Calculated properties

PET-OMat-S (machine-learned potential) run on Ta3TiP4 [Pm-3m] finished: arithmetic mean of the Voigt and Reuss shear moduli = 74.32 GPa, Young's modulus (Voigt–Reuss–Hill average) = 194.9 GPa, second-order elastic constant C11 = 383.6 GPa, second-order elastic constant C12 = 66.42 GPa, second-order elastic constant C44 = 42.28 GPa, Poisson's ratio (Hill) = 0.311
RPBE run on MgCd4Se2Te3 [I-4m2] finished: formation energy = -0.65 eV atom⁻¹
PET-OMAD-S (machine-learned potential) run on Zr2MoRu3Si3 [Amm2], biaxially strained by -0.75% in the (001) plane finished: V/N = 14.8 Å3/atom
GFN1-xTB (tight binding) run on InGaN2 [P3m1], +1.5% [1-100] uniaxial strain (remark: without LO-TO splitting) finished: highest-frequency Γ mode without LO–TO splitting = 463 cm-1